Simulation summary

* free-standing (101) slab of tetragonal (P42/nmc) Hf₀.₅Zr₀.₅O₂ with 6 cation layers, indexed on a 3.6 × 3.6 × 5.2 Å cell, Hf and Zr in alternate planes, with 2 H2O taken up on each face, doped with 2 Gd for Hf and 1 O vacancy per 45 Å² cell, dopants in the outermost cation layer at the face with the higher vacuum level before doping: r²SCAN on r²SCAN+rVV10 geometries (remark: the same calculation in r2SCAN+rVV10 missed its lab check) dopant segregation energy ΔE_seg from the slab centre (negative when favoured) -0.405 eV per Gd
* a free-standing (101) film of 6 cation layers cut from tetragonal (P42/nmc) ZrO2, indexed on a 3.6 × 3.6 × 5.2 Å cell, with 2 H2O taken up on each face, doped with 2 Gd for Zr and 1 O vacancy per 45 Å² cell, dopants in the second cation layer: LDA on r²SCAN+rVV10 geometries (remark: the same calculation in r2SCAN+rVV10 missed its lab check; includes a lasting rearrangement of the host) dopant segregation energy ΔE_seg from the slab centre (negative when favoured) -0.313 eV per Gd